Computed values

Q: What does r2SCAN+rVV10 shifted to the HSE06 gap give for C₁₄H₁₂Cl₂CuN₄S₂ [P2₁]?
A: The long-wavelength index of refraction is 1.90, the high-frequency dielectric constant ε_∞ is 3.59, the real refractive index (589 nm) is 1.96, the long-wavelength Δn is 0.072, the birefringence value (Δn) at λ = 589 nm is 0.072 and the direct absorption onset at α = 1 μm⁻¹ is 2.82 eV.

Q: What does r2SCAN shifted to the HSE06 gap give for Cs₃SeO₄F [I4/mcm]?
A: The long-wavelength index of refraction is 1.62, the high-frequency dielectric constant ε_∞ is 2.63, the real refractive index (589 nm) is 1.64, the long-wavelength Δn is 0.006, the birefringence value (Δn) at λ = 589 nm is 0.006 and the Abbe number V_d is 61.

Q: What does r2SCAN shifted to the HSE06 gap give for WZrSrO₆ [P-31c]?
A: The long-wavelength index of refraction is 1.99, the high-frequency dielectric constant ε_∞ is 3.97, the real refractive index (589 nm) is 2.04, the long-wavelength Δn is 0.113, the birefringence value (Δn) at λ = 589 nm is 0.124 and the Abbe number V_d is 29.

Task: estimate the r2SCAN+rVV10 shifted to the HSE06 gap result for C2H5CuINS [P31c].
Answer: long-wavelength index of refraction 1.95, high-frequency dielectric constant ε_∞ 3.80, real refractive index (589 nm) 2.04, long-wavelength Δn 0.130, birefringence value (Δn) at λ = 589 nm 0.155 and direct absorption onset at α = 1 μm⁻¹ 3.07 eV